First-principles data

When scandium incorporated on the zinc sublattice in ZnInGaO4 (zinc indium gallium oxide) (R3m, no. 160) (ordered model, q = +1, n_def = 1×10²⁰ cm⁻³, without phonon-carrier scattering) is calculated with HSE06 (partly with r2SCAN force constants) + T-matrix and Boltzmann transport (remark: the same calculation in r2SCAN missed its lab check on dopants that give free carriers; the defect's scattering is probably a little low; the real, disordered material conducts heat much less well), the average phonon-defect scattering rate at 1 THz due to force-constant changes only is 0.037 ns⁻¹, the average phonon-defect scattering rate at 1.5 THz due to force-constant changes only is 0.22 ns⁻¹ and the average phonon-defect scattering rate at 2 THz due to force-constant changes only is 0.81 ns⁻¹.